* aqueous [Ga(C3H4N2)(OH)(H2O)4]²⁺, octahedral, singlet, ligand bound by 1 ring N, protonated at ring N; ligand, in any protonation state: imidazole: B3LYP-D4/C-PCM with no outer waters max. harmonic vib. freq. 3819 cm-1
* reaction HCOOH* + F* → HCOO* + HF* on Mo(110) precovered with 10.7 F per nm², periodic surface cell of 1.12 square nanometres: harmonic transition-state theory on r2SCAN+rVV10//rev-vdW-DF2 (remark: the same calculation in rev-vdW-DF2 missed its lab check on clean surfaces' barriers; an adsorbed state may be short-lived; the layer rearranges into a higher form than its reference, and a lower one may exist; the layer has a lower arrangement that the search missed) base-10 logarithm of the per-site reverse rate constant in s⁻¹ at 300 °C and unit coverages 9.9
* quartz (silicon dioxide) (P3221, no. 154), sulfur-on-oxygen substitution neighboring a carbon-on-oxygen substitution (S_O–C_O), charge state +1, C1 symmetry: HSE06 at r2SCAN's lattice C-S bond distance at the defect site 1.758 Å
* the reaction 2 Ni(CH2CHCH2)Cp(g) + 1/2 Si2Cl6(g) + 11/10 H2(g) → Ni2Si(s) + 16/5 CpH(g) + 3 HCl(g): ωB97M-V with measured sublimation enthalpies and rev-vdW-DF2's formation energy of the solid (remark: this method missed its lab check) ΔHr at 298 K -1.24 eV